Crystal & Symmetry & Method & Principal EFG component V$_{zz}$ at the Ba site [×10²¹ V/m²] & Ba-site field-gradient asymmetry parameter & Magnitude of C$_{Q}$(Ba) [MHz] & Highest Ba NQR frequency [MHz] & Principal EFG component V$_{zz}$ at the Ca site [×10²¹ V/m²] & Ca-site field-gradient asymmetry parameter \\
\hline
Ba$_{2}$CaCuMo$_{2}$F$_{14}$ & C2/c & r2SCAN+U & 4.76 & 0.59 & 27.2 & 14.4 & 2.65 & 0.13 \\